Q: What does r²SCAN+rVV10 + harmonic transition-state theory on rescaled rev-vdW-DF2 geometries and vibrations give for outward N diffusion at Ru(101̄0) (10.1 N/nm² adlayer (7/cell), weakest-bound atom, 2.15–4.3 Å deep → subsurface ≤ 2.15 Å deep, most stable site of each range, rest on the surface) (remark: not checked against measurements; the saddle leads to a state with another adatom moved)?
A: The base-10 logarithm of the rate constant in s⁻¹ at 200 °C is 0.8, the base-10 logarithm of the rate constant in s⁻¹ at 300 °C is 2.9 and the base-10 logarithm of the rate constant in s⁻¹ at 400 °C is 4.4.

Q: What does DD-PBE0 give for self-trapped holes (a peroxide at charge +2) in amorphous In-Ga-Zn oxide (In:Ga:Zn = 1:1:2) (on atoms within a few Å of an O site at the top of the valence band, originally bonded to Zn at 1.95 Å, Zn at 2.02 Å, In at 2.12 Å, In at 2.35 Å, Fermi level at the conduction band minimum, against the perfect film) (remark: a learned potential made the glass; not checked against measurements, and a related check on crystals missed; one site in one model)?
A: The E_form, charge state +2 is 4.18 eV.

Q: What does DFT (r2SCAN) give for the head-to-tail 90° domain boundary parallel to (011) in orthorhombic Hf₀.₅Zr₀.₅O₂ (space group Pca21) (a twin that exchanges b and c, by the operation (a,c,-b), cations ordered in planes that alternate along a) (remark: not checked against measurements)?
A: The domain wall energy is 593 mJ/m², the Em of the whole wall for one step, with O retained in its cation tetrahedron is 96.6 mJ/m² and the difference in polarization between the two sides of the wall, O staying in its cation tetrahedron is 73.6 μC/cm2.

Q: What does RPBE//r²SCAN+rVV10 give for the reaction HF(g) → HF(surface, split or whole) on fluorinated monoclinic-phase HfO₂(001), 7.6 bridging F per nm², after adsorbing 7.6 HF per nm² (1.05 nm² slab cell) (remark: not checked against measurements; a rebuilt layer, which a real surface needn't reach; the starting surface has a lower form)?
A: The average reaction energy from zero to this coverage is -0.75 eV and the mean ΔE_rxn from 5.7 nm⁻² up to this coverage is -0.55 eV.